a freestanding ZrO2 membrane with (112) faces and 8 cation layers, derived from the tetragonal P42/nmc polymorph (indexed on a 3.6 × 3.6 × 5.2 Å cell, with 1 HCl taken up on each face per 37 Å² cell) was studied in r2SCAN+rVV10 (remark: not checked against measurements; it may have no barrier to the lower form; sensitive to the arrangement of H; only metastable), where its distance between cation planes 7 and 8, counting from the side with the higher vacuum potential equals 1.686 Å. a freestanding (101)-oriented Hf0.5Zr0.5O2 thin film 8 cation layers thick, cut from the ferroelectric orthorhombic Pca2_1 phase (polar axis c, Hf and Zr in alternate planes, at -3% biaxial strain, bare, faces named by its polarization as cut) was studied in r2SCAN+rVV10 (remark: not checked against measurements; the film left that phase as it relaxed, and what it became depends on the search), where its distance between cation planes 7 and 8, counting from the positively polarised side equals 1.741 Å. Within r2SCAN+rVV10, a freestanding (101)-oriented HfO2 thin film 8 cation layers thick, cut from the ferroelectric orthorhombic Pca2_1 phase (polar axis c, at +3% biaxial strain, bare) (remark: not checked against measurements; it may have no barrier to the lower form; only metastable) is found to have a distance between cation planes 7 and 8, counting from the positively polarised side of 1.631 Å.